First-principles data

crystal, case, functional, remark, result
monoclinic gallium oxide, "Li on the Ga site adjacent to Ti on the Ga site, net charge +2, spin state S = 3/2, lattice sites: Ga (4 × O, d_avg = 1.84 Å) and Ga (6 × O, d_avg = 2.00 Å), symmetry ~Cs", HSE06, the ground state is unsure, total spin-up minus spin-down population of the Ga atoms -0.06 electrons; total spin-up minus spin-down population of the Li atoms -0.01 electrons; total spin-up minus spin-down population of the O atoms 3.06 electrons; total spin-up minus spin-down population of the Ti atoms 0.00 electrons
wurtzite gallium nitride, "Li on the Ga site adjacent to S on the N site, +1 charge state, spin-1, near-Cs symmetry", DD-PBE0 on HSE06 geometries, -, total spin-up minus spin-down population of the Ga atoms -0.01 electrons; total spin-up minus spin-down population of the Li atoms 0.06 electrons; total spin-up minus spin-down population of the N atoms 1.87 electrons; total spin-up minus spin-down population of the S atoms 0.08 electrons